Crystal  Symmetry  Case  Method  Mean κ_lat at T = 300 K obtained by solving the phonon Boltzmann equation with r2SCAN force constants [W/(m K)]  Lowest directional κL at 300 K (r2SCAN, phonon BTE) [W/(m K)]  r2SCAN Boltzmann-transport lattice thermal conductivity anisotropy (highest/lowest direction) at 300 K  r2SCAN+vdW average phonon linewidth-to-frequency ratio at 300 K [%]  Relative coherence contribution to the lattice thermal conductivity at 300 K (dispersion-corrected r2SCAN) [%]
Cs2ZnSnS4  C2/c  temperature: 300  Boltzmann equation in r2SCAN+rVV10  0.78  0.46  2.07  3.5  19